Simulation summary

## half-Heusler TiPtGe (space group F-43m), +1% uniaxial strain along [001]
r2SCAN meta-GGA results
energy relative to the unstrained cell: 0.628 meV/atom
uniaxial stress, positive in tension: 1.208 GPa

## Ca4Si2Se7S (space group Pm), +1.6% biaxial strain in the (100) plane, other dimensions held
PET-OMAD-S+D3(BJ) (machine-learned potential) results
energy relative to the unstrained cell: 3.470 meV/atom
mean in-plane stress, positive in tension: 1.426 GPa

## LiSc2TaO6 (space group R3), +2.25% biaxial strain in the (0001) plane
r2SCAN+D3(BJ) results
energy relative to the unstrained cell: 11.54 meV/atom
mean in-plane stress, positive in tension: 7.059 GPa

## ZnTiF$_{6}$ (space group #225), (001) in-plane biaxial strain of +3%
DFT (PBEsol) results
energy relative to the unstrained cell: 14.82 meV/atom
mean in-plane stress, positive in tension: 4.856 GPa

## BaMgZnGa2 (space group I-4m2), +1% uniaxial strain along [110]
MACE-MPA-0 (machine-learned potential) results
energy relative to the unstrained cell: 0.318 meV/atom
uniaxial stress, positive in tension: 0.424 GPa

## wurtzite MgSe (space group #186), -0.75% uniaxial strain parallel to [11$\bar{2}$0]
SevenNet-0+D3(BJ) (machine-learned potential) results
energy relative to the unstrained cell: 0.196 meV/atom
uniaxial stress, positive in tension: -0.323 GPa

## ordered SrSe$_{0.8}$Te$_{0.2}$ (space group #71), +3.6% strain along [001], no Poisson relaxation
r2SCAN meta-GGA results
energy relative to the unstrained cell: 9.513 meV/atom
uniaxial stress, positive in tension: 2.539 GPa

## NaCaLuH$_{6}$ (space group #174), (0001) in-plane biaxial strain of -1.5%
PET-OMat-S (machine-learned potential) results
energy relative to the unstrained cell: 1.728 meV/atom
mean in-plane stress, positive in tension: -1.702 GPa